First-principles data

cubic RbCrCl3 (space group Pm-3m, #221); r2SCAN+U+rVV10; ρ_calc 3.34 g/cc; energy above the convex hull of competing phases -8 meV/atom; density of states at the Fermi energy 0.17 per eV per atom
NbCoB2 (space group Pnma), no spin; r2SCAN; ρ_calc 7.59 g/cc; cohesive energy 6.49 eV atom⁻¹; density of states at the Fermi energy 0.36 per eV per atom